DFT results

Q: What does r²SCAN+rVV10 give for a top Zr atom (originally bonded to already come out onto the surface, 6.4 Å from its site, and has 6 F) carrying 1 CH3 (the surface has 1 F fewer) on surface-fluorinated monoclinic ZrO2(-111) (F coverage: 18.0 atoms/nm²) (on a reconstructed surface, cell area 1.33 nm²) (remark: includes a rearrangement of the surface; the surface has many rebuilt forms, and lower ones may exist; the surface is metastable, as it has a lower form)?
A: The Zr Bader charge is 2.64 e, the overall QTAIM (Bader) charge of the ligands is -0.38 e, the displacement of the Zr atom away from the surface is -2.68 Å, the shortest zirconium–surface bond length is 2.04 Å and the number of surface bonds retained by the Zr atom is 7.

Q: What does r²SCAN+rVV10 give for a top Zr atom (originally bonded to 6 F) carrying 3 I (the surface has 3 F fewer) on β-phase ZrF4(100) (lateral cell area of 1.54 nm²)?
A: The Zr Bader charge is 2.53 e, the overall QTAIM (Bader) charge of the ligands is -1.46 e, the displacement of the Zr atom away from the surface is 0.10 Å, the shortest zirconium–surface bond length is 2.06 Å and the number of surface bonds retained by the Zr atom is 4.

Q: What does r²SCAN+rVV10 give for a top Zr atom (originally bonded to 6 F) carrying 2 HCOO (the surface has 2 F fewer) on β-phase ZrF4(-111) (lateral cell area of 1.80 nm²)?
A: The Zr Bader charge is 2.83 e, the overall QTAIM (Bader) charge of the ligands is -1.27 e, the displacement of the Zr atom away from the surface is 0.15 Å, the shortest zirconium–surface bond length is 2.07 Å and the number of surface bonds retained by the Zr atom is 4.